Computed values

| compound | space group | system | theory | remark | result |
|---|---|---|---|---|---|
| CuBiS₂ | P3m1 | - | r2SCAN meta-GGA | - | electronic density of states near the Fermi level (within about 0.2 eV) 0.533 states/eV per atom |
| SnGe3Se4 | Pm | +3.38% shear strain between [010] and [001] | rev-vdW-DF2 | - | hole conductivity effective mass (directional harmonic mean) 0.397 m_0; strain energy per atom 0.879 meV atom⁻¹; tangential stress 0.349 GPa |
| ordered Hg₀.₃₇₅Zn₀.₆₂₅O | Pm | - | MACE-MPA-0+D3(BJ) (machine-learned potential) | - | cell volume per atom 14.1 Å3/atom |
| ordered AlP₀.₅As₀.₅ | R3m | (0001) plane strained biaxially by +1.2% | DFT (PBEsol) | - | lowest optical phonon frequency at Γ (imaginary shown as negative) 86.30 cm-1; average high-frequency dielectric constant 8.974 |
| La₂Co₁₇C₃ | R3̄m | - | DFT (PBE) | - | theoretical band gap on the k-point mesh, which may exceed the true gap (0 if below 0.1 eV) 0.00 eV |
| HfTaC2 | R-3m | - | DFT (PBE) | - | electronic density of states near the Fermi level (within about 0.2 eV) 0.284 states/eV per atom; average band velocity magnitude at EF 7.437 10⁵ m/s |
| alpha-trisilicon tetranitride | - | +1.2% strain applied along the [0001] axis | DFT-LDA | - | hole conductivity effective mass (directional harmonic mean) 1.425 m_0 |
| FeCo₃B₄ | Pm | +1% strain applied along the [001] axis | DFT (PBE) | - | magnetic moment 0.12 μB/atom |
| MnTiAsSb | P3m1 | - | PBE+rVV10L | - | theoretical Eg 0.00 eV |
| rock-salt TiN | Fm-3m | +2% uniaxial strain along [001] | MEAM (force field) | - | lowest optical phonon frequency at Γ (imaginary shown as negative) 406.6 cm-1 |
| Zr₄CN₃ | Pm3̄m | - | DFT (PBEsol) | doubtful: it includes the strain energy of another functional's geometry | heat of formation -1.75 eV per atom |
| CoCuSi₂ | Pmn2₁ | - | PET-OMat-S (machine-learned potential) | doubtful: it relaxed to a cell whose proportions differ from the given one's by over 8% | bulk modulus 140 GPa |
| Li₂AgAl₃O₆ | C2/m | - | DFT (PBE) | - | crystal density 4.360 g/cm³; average nearest-neighbor distance ⟨dNN⟩ 2.002 Å; a-axis lattice constant 10.66 Å; cell length b 2.874 Å; cell length c 8.522 Å; conventional-cell β 119.3 degrees |
| Ba2ZrHfO6 | P4/mmm | - | DFT (PBEsol) | - | heat of formation -3.44 eV per atom |
| ordered InP₀.₅As₀.₅ | R3m | - | DFT (PBE) | - | crystal density 4.981 g/cm³; average nearest-neighbor distance ⟨dNN⟩ 2.606 Å; a-axis lattice constant 4.291 Å; cell length c 21.04 Å; mean distance d_avg of the 4 nearest atoms from the In site 2.629 Å |
| HgAl₂S₄ | I4̄ | - | HSE06@PBE | - | theoretical Eg 3.13 eV |